According to PBE, a neutral Nb vacancy in hexagonal NbTiS4 (P-6m2) (24-atom cell) has a mean density of states in a window of roughly ±0.4 eV centred on E_F of 0.489 states/eV per atom.
At the PBE level, a (010) surface slab of AgAl3 (about 12 Å thick ({110} on the underlying cubic axes), with Co for the outermost Ag) (remark: doubtful) shows a mean density of states in a window of roughly ±0.2 eV centred on E_F of 0.509 states/eV per atom.
According to SCAN, orthorhombic MoWSi4 (Cmmm) has a mean density of states in a window of roughly ±0.4 eV centred on E_F of 0.096 states/eV per atom.
According to HSE06@PBE, monoclinic AlTaO4 (aluminium tantalate) (C2/m) has a calculated smallest valence-to-conduction band gap at the same k-point of 6.340 eV.
According to GFN1-xTB (tight binding), trigonal B6PN5 (P31m) has an effective mass of electrons of 1.63 mₑ.
According to PBE+D3(BJ), trigonal PtPBr (P3m1) has a unit cell dimension a of 3.509 Å, a cell length c of 5.899 Å, a crystal density of 8.076 g cm⁻³, an average nearest-neighbor distance of 2.484 Å and a mean interlayer distance of 5.899 Å.
According to r2SCAN, rhombohedral Ga3AlSb4 (R3m) has a unit cell dimension a of 4.349 Å and a cell length c of 42.54 Å.
According to PBEsol, a neutral Ni-on-Pt antisite in cubic FePtNi6 (Fm-3m) (32-atom cell) has a mean density of states in a window of roughly ±0.4 eV centred on E_F of 1.170 states/eV per atom, a near-E_F spin polarization of -59.86 %, a cell spin magnetic moment of 28.81 Bohr magnetons and a maximum spin magnetic moment on a single atom of 2.982 Bohr magnetons.
According to BLYP, the (010) facet of monoclinic MgV2O6 (magnesium metavanadate) (C2/m) (3.5 Å film) has an ionization energy of 7.0 eV.
At the HSE06@PBE level, the (001) surface of NaBiF6 (Fm-3m) (8.6 Å film) shows a CBM depth below vacuum of 6.5 eV.
According to PBEsol, tetragonal La2GaAlO6 (100) (I4/m) (8.1 Å film) has a CBM depth below vacuum of 3.0 eV.
According to r2SCAN, orthorhombic Ga3PAs2 (Imm2) has a formation energy of -0.5 eV atom⁻¹.